MnFe3PdNi5 (space group Pmm2) / SevenNet-l3i5 (machine-learned potential) / bulk modulus: 196 GPa
MnP-type MoAs (space group Pnma) / r2SCAN / bulk modulus: 179 GPa
Sr3Au2SnPb3 (space group Cm) / r2SCAN / bulk modulus: 41 GPa
ordered AgAl0.75In0.25Se2 (space group C2) / PET-OMat-S (machine-learned potential) / bulk modulus: 49 GPa
WSeS (space group Cm) / r2SCAN+D3(BJ) / bulk modulus: 56 GPa
SrCoSeO6 (space group P312) / PBEsol / bulk modulus: 118 GPa
Ni2Au3CuSn6 (space group P-31m) / SevenNet-0 (machine-learned potential) / bulk modulus: 89 GPa
Mg6Pt2Ag (space group P-3m1) / SevenNet-0 (machine-learned potential) / bulk modulus: 75 GPa